Computed values

With phonons alone in r2SCAN, at 300 K, we obtain for LaNiIrAl5 (Imm2, orthorhombic) a r2SCAN electron mean free path at 300 K of 11.6 nm.

With phonons alone in r2SCAN, at 300 K, we obtain for TiBe2B2 (P-3m1, trigonal) a r2SCAN electron mean free path at 300 K of 7.7 nm.